We ran transition-state theory on r2SCAN+rVV10 on a single indium adatom at an A-type step, with its square microfacet, on Ag(111) (remark: this method missed its lab check on barriers) and found that its rate per path of descending the step by a hop (25 °C) is 1.2e+07 s⁻¹, its rate per path of descending the step by a hop (100 °C) is 1.2e+08 s⁻¹, its rate per path of descending the step by a hop (250 °C) is 1.5e+09 s⁻¹ and its rate per path of descending the step by a hop (400 °C) is 6.3e+09 s⁻¹.
When a single Mn adatom at a B step (with a triangular microfacet) of Pt(111) is calculated with transition-state theory on PBEsol (remark: the same calculation in r2SCAN+rVV10 missed its lab check on barriers), the rate per path of descending the step by a hop (25 °C) is 9100 s⁻¹, the rate per path of descending the step by a hop (100 °C) is 450000 s⁻¹, the rate per path of descending the step by a hop (250 °C) is 3.9e+07 s⁻¹ and the rate per path of descending the step by a hop (400 °C) is 4.6e+08 s⁻¹.
We ran transition-state theory on RPBE with r2SCAN+rVV10's prefactor on one adsorbed zirconium atom at a step with a triangular microfacet (B type) on the (111) surface of iridium (remark: the same calculation in r2SCAN+rVV10 missed its lab check on barriers) and found that its rate per path of descending the step by a hop (25 °C) is 0.90 s⁻¹, its rate per path of descending the step by a hop (100 °C) is 280 s⁻¹, its rate per path of descending the step by a hop (250 °C) is 190000 s⁻¹ and its rate per path of descending the step by a hop (400 °C) is 7.3e+06 s⁻¹.
When one adsorbed bismuth atom at a step with a triangular microfacet (B type) on the (0001) surface of hafnium is calculated with transition-state theory on r2SCAN+rVV10 with PBEsol's prefactor (remark: this method missed its lab check on barriers; the slab's magnetism may be an artefact), the rate per path of descending the step by a hop (25 °C) is 4.5 s⁻¹, the rate per path of descending the step by a hop (100 °C) is 800 s⁻¹, the rate per path of descending the step by a hop (250 °C) is 300000 s⁻¹ and the rate per path of descending the step by a hop (400 °C) is 8e+06 s⁻¹.
When a single Co adatom at an A step (with a square microfacet) of Pd(111) is calculated with transition-state theory on RPBE with PBEsol's prefactor (remark: the same calculation in r2SCAN+rVV10 missed its lab check on barriers; the adatom is metastable, as it's lower once it enters or rearranges the surface; the slab's magnetism may be an artefact), the rate per path of descending the step by a hop (25 °C) is 4500 s⁻¹, the rate per path of descending the step by a hop (100 °C) is 270000 s⁻¹, the rate per path of descending the step by a hop (250 °C) is 2.8e+07 s⁻¹ and the rate per path of descending the step by a hop (400 °C) is 3.8e+08 s⁻¹.
When a single niobium adatom at an A-type step, with its square microfacet, on Cu(111) is calculated with transition-state theory on PBEsol with r2SCAN+rVV10's prefactor (remark: the same calculation in r2SCAN+rVV10 missed its lab check on barriers; the adatom is metastable, as it's lower once it enters or rearranges the surface), the rate per path of descending the step by a hop (25 °C) is 1.8e-06 s⁻¹, the rate per path of descending the step by a hop (100 °C) is 0.0072 s⁻¹, the rate per path of descending the step by a hop (250 °C) is 94 s⁻¹ and the rate per path of descending the step by a hop (400 °C) is 18000 s⁻¹.
When a lone Al adatom at a step of Ni(100) whose edge runs along a close-packed row is calculated with transition-state theory on RPBE (remark: the same calculation in r2SCAN+rVV10 missed its lab check on barriers), the rate per path of descending the step by a hop (25 °C) is 0.041 s⁻¹, the rate per path of descending the step by a hop (100 °C) is 30 s⁻¹, the rate per path of descending the step by a hop (250 °C) is 56000 s⁻¹ and the rate per path of descending the step by a hop (400 °C) is 3.7e+06 s⁻¹.
We ran transition-state theory on PBEsol with r2SCAN+rVV10's prefactor on Mg/Mg(0001), single adatom at an A-type step (remark: the same calculation in r2SCAN+rVV10 missed its lab check on barriers) and found that its rate per path of descending the step by a hop (25 °C) is 1.4e+10 s⁻¹, its rate per path of descending the step by a hop (100 °C) is 4.3e+10 s⁻¹ and its rate per path of descending the step by a hop (250 °C) is 1.6e+11 s⁻¹.